DFT results

TiVC (I41md) by r²SCAN → 300 K lattice-scattering resistivity in the basal plane 45.33 micro-ohm cm, c-axis ρ$_e$-ph at 300 K 170.3 micro-ohm cm, e-ph coupling constant 0.282, electron mean free path at 300 K 3.687 nm
tantalum titanium carbide (TaTiC$_2$) (P4/mmm) by GGA-PBEsol → 300 K lattice-scattering resistivity in the basal plane 13.60 micro-ohm cm, c-axis ρ$_e$-ph at 300 K 12.87 micro-ohm cm, e-ph coupling constant 0.470, electron mean free path at 300 K 7.310 nm
zirconium tungsten silicide (Zr$_2$WSi$_2$) (P4/mbm) by r²SCAN → 300 K lattice-scattering resistivity in the basal plane 43.32 micro-ohm cm, c-axis ρ$_e$-ph at 300 K 52.65 micro-ohm cm, e-ph coupling constant 0.258, electron mean free path at 300 K 8.081 nm
tantalum indium sulfide (TaInS$_2$) (P-6m2) by GGA-PBEsol (remark: doubtful: two programs disagree under PBEsol) → 300 K lattice-scattering resistivity in the basal plane 37.49 micro-ohm cm, c-axis ρ$_e$-ph at 300 K 41.81 micro-ohm cm, e-ph coupling constant 0.451
gold boride (Au$_2$B) (P6$_3$/mmc), in the Pt$_2$B lattice by r²SCAN → 300 K lattice-scattering resistivity in the basal plane 10.52 micro-ohm cm, c-axis ρ$_e$-ph at 300 K 8.882 micro-ohm cm, e-ph coupling constant 0.454, electron mean free path at 300 K 9.694 nm
Hf2SnN (R3m) by r²SCAN → 300 K lattice-scattering resistivity in the basal plane 13.99 micro-ohm cm, c-axis ρ$_e$-ph at 300 K 49.75 micro-ohm cm, e-ph coupling constant 0.476, electron mean free path at 300 K 7.249 nm
Zr$_4$CN$_2$ (I4/mmm) by GGA-PBEsol → 300 K lattice-scattering resistivity in the basal plane 33.72 micro-ohm cm, c-axis ρ$_e$-ph at 300 K 32.84 micro-ohm cm, e-ph coupling constant 0.575, electron mean free path at 300 K 3.814 nm
Ta-Cu compound TaCu$_2$ (I4/mmm) by GGA-PBEsol → 300 K lattice-scattering resistivity in the basal plane 14.80 micro-ohm cm, c-axis ρ$_e$-ph at 300 K 22.88 micro-ohm cm, e-ph coupling constant 0.806, electron mean free path at 300 K 3.971 nm
AlIn$_2$P$_2$As (P-3m1) by r²SCAN → 300 K lattice-scattering resistivity in the basal plane 50.40 micro-ohm cm, c-axis ρ$_e$-ph at 300 K 57.66 micro-ohm cm, e-ph coupling constant 1.018, electron mean free path at 300 K 3.062 nm
magnesium hafnium carbide (MgHf$_2$C) (R3m) by r²SCAN → 300 K lattice-scattering resistivity in the basal plane 19.02 micro-ohm cm, c-axis ρ$_e$-ph at 300 K 59.81 micro-ohm cm, e-ph coupling constant 0.323, electron mean free path at 300 K 6.793 nm
Ca2Ir2GaSi (P4mm) by r²SCAN → 300 K lattice-scattering resistivity in the basal plane 31.57 micro-ohm cm, c-axis ρ$_e$-ph at 300 K 42.48 micro-ohm cm, e-ph coupling constant 0.263, electron mean free path at 300 K 6.727 nm
Ti$_2$CGe (R3m) by r²SCAN → 300 K lattice-scattering resistivity in the basal plane 14.38 micro-ohm cm, c-axis ρ$_e$-ph at 300 K 35.91 micro-ohm cm, e-ph coupling constant 0.359, electron mean free path at 300 K 7.235 nm; vs lab value: Ti2CGe (MAX phase): resistivity = 30 μΩ cm (300 K, residual resistivity ratio 3.2)
barium copper silicide (BaCuSi) (P-6m2) by r²SCAN → 300 K lattice-scattering resistivity in the basal plane 21.70 micro-ohm cm, c-axis ρ$_e$-ph at 300 K 308.0 micro-ohm cm, e-ph coupling constant 0.488, electron mean free path at 300 K 6.215 nm
strontium scandium antimonide (SrScSb) (P4/nmm) by r²SCAN (remark: doubtful) → 300 K lattice-scattering resistivity in the basal plane 113.1 micro-ohm cm, c-axis ρ$_e$-ph at 300 K 130.7 micro-ohm cm, e-ph coupling constant 0.328, electron mean free path at 300 K 4.394 nm
titanium niobium germanide (TiNbGe) (P4/nmm) by r²SCAN → 300 K lattice-scattering resistivity in the basal plane 16.97 micro-ohm cm, c-axis ρ$_e$-ph at 300 K 48.10 micro-ohm cm, e-ph coupling constant 0.320, electron mean free path at 300 K 6.226 nm
Y2ScAg3 (P4/mmm) by r²SCAN → 300 K lattice-scattering resistivity in the basal plane 20.36 micro-ohm cm, c-axis ρ$_e$-ph at 300 K 22.90 micro-ohm cm, e-ph coupling constant 0.357, electron mean free path at 300 K 6.263 nm